r2SCAN meta-GGA gives an O atom (bonded to 2 In and 2 Zn; 2.73 Å from the defect) at interstitial H (charge -1; as H on metal; nearest metals Zn at 1.6 Å, Zn at 1.8 Å, Ga at 3.0 Å, Zn at 3.4 Å and Zn at 3.4 Å) in non-crystalline InGaZnO4 formed by cooling at 3 kelvin per picosecond (remark: not checked against measurements; a learned potential made the glass; usually not the lowest form at this charge; includes a lasting rearrangement of the glass; without the cell's charged background, about 0.2 eV higher per unit of positive charge; with the core hole its sign may differ) an O 1s binding energy shift in the initial-state approximation, relative to the O mean in the pristine film of -0.65 eV and an O 1s BE shift (initial state only, same atom, defective minus pristine) of -0.18 eV.